Within HSE06+D3(BJ), Li2N2C2SO (Pm) is found to have a mean electron mass of 1.54 electron masses. orthorhombic BaSrPb4O6 (Amm2) was studied in r²SCAN, where its mean electron mass equals 0.38 electron masses.